Simulation summary

Calculations on FeAg3F7 [Cmmm] with r2SCAN (remark: not the ground state) yield a formation energy of -1.75 eV atom⁻¹.

Calculations on SrNiSnPb₂ [I4mm, no. 107] with PET-OMat-S (machine-learned potential) yield a formation energy of -0.28 eV atom⁻¹.

Calculations on ScBi3O6 [P21/c] with SevenNet-l3i5 (machine-learned potential) yield a formation energy of -1.75 eV atom⁻¹.

Calculations on Cd₅ZnS₅Te [Cm, no. 8] with PBEsol yield a formation energy of -0.60 eV atom⁻¹.

With LAK, we obtain for PtNiSi₂ [P2₁/m, no. 11] (remark: doubtful: it includes the strain energy of another functional's geometry) a formation energy of -0.47 eV atom⁻¹.

Calculations on ordered Ba₀.₂₅Sr₀.₅Ca₀.₂₅O [P4/mmm, no. 123] with SevenNet-0 (machine-learned potential) yield a formation energy of -2.66 eV atom⁻¹.

With r2SCAN+rVV10, we obtain for TaTiCo₆ [Pmm2, no. 25] (remark: doubtful: it includes the strain energy of another functional's geometry) a formation energy of -0.12 eV atom⁻¹.

With HSE06, we obtain for Fe3CoRh4As8 [Cm] (remark: doubtful: it includes the strain energy of another functional's geometry) a formation energy of -0.23 eV atom⁻¹.